Simulation summary

With LDA+U, we obtain for the (100) surface plane of orthorhombic TiGeO4 [Pmn21] (5.8 Å thick) (remark: doubtful: it includes the strain energy of another functional's geometry) a surface energy of 2.00 J/m2.
Calculations on the (100) surface plane of orthorhombic NbTiO4 [Cmmm] (13.2 Å thick) with SevenNet-0 (machine-learned potential) yield a surface energy of 0.79 J/m2.
With BKS (force field), we obtain for the (101) surface of stishovite (SiO2) [P42/mnm] (6.8 Å film) a surface energy of 3.65 J/m2. In experiments on SiO2 (amorphous), the mean surface energy is 0.26 J/m² (296 K, total surface energy (enthalpy), heat of solution).
With r²SCAN, we obtain for the (110) surface plane of tetragonal Al5NiPt2Ru2 [P4mm] (4.4 Å thick) (remark: doubtful: it includes the strain energy of another functional's geometry) a surface energy of 1.88 J/m2.